DFT results

anatase-type TiO₂ containing 1 interstitial Li and 1 Ti-site La for every 16 formula units, most favorable arrangement found, P1 symmetry, no external stress, a ≤ b in the ideal anatase frame / LDA (remark: the same calculation in r2SCAN+rVV10 missed its lab check; the cell is polar, so this may be a frozen ferroelectric's response) / soft-mode frequency along a 239 cm-1 / soft-mode frequency along b 232 cm-1 / soft-mode frequency along c 313 cm-1 / soft-mode share of the ionic permittivity along a 0.38 / soft-mode share of the ionic permittivity along b 0.48 / soft-mode share of the ionic permittivity along c 0.15
rutile-structured TiO₂ with Ti-site co-substitution of 4 Zn and 8 Ta per 12-f.u. supercell, most stable configuration found, fully relaxed, P42/mnm symmetry, ideal rutile axes, a ≤ b / r2SCAN+rVV10 (remark: this method missed its lab check; its force constants are noisier than usual; undoped rutile TiO2 comes out much too soft) / soft-mode frequency along a 158 cm-1 / soft-mode frequency along b 158 cm-1 / soft-mode frequency along c 282 cm-1 / soft-mode share of the ionic permittivity along a 0.23 / soft-mode share of the ionic permittivity along b 0.23 / soft-mode share of the ionic permittivity along c 0.89
perovskite-type SrZrO₃ in which hafnium replaces 6 of the zirconium atoms in 8 formula units, single SQS, zero stress, space group P21/m, pseudocubic axes a ≤ b ≤ c / PBEsol (remark: the same calculation in r2SCAN+rVV10 missed its lab check) / soft-mode frequency along a 130 cm-1 / soft-mode frequency along b 134 cm-1 / soft-mode frequency along c 134 cm-1 / soft-mode share of the ionic permittivity along a 0.17 / soft-mode share of the ionic permittivity along b 0.11 / soft-mode share of the ionic permittivity along c 0.11
perovskite-type KTaO₃ in which niobium replaces 1 of the tantalum atoms in 8 formula units, R3m, cell relaxed at zero pressure, pseudocubic frame with a ≤ b ≤ c / r2SCAN+rVV10 (remark: this method missed its lab check; functionals disagree on whether it's polar; the soft mode is very sensitive to the pseudopotentials; the cell is polar, so this may be a frozen ferroelectric's response) / soft-mode frequency along a 82 cm-1 / soft-mode frequency along b 82 cm-1 / soft-mode frequency along c 82 cm-1 / soft-mode share of the ionic permittivity along a 0.60 / soft-mode share of the ionic permittivity along b 0.60 / soft-mode share of the ionic permittivity along c 0.60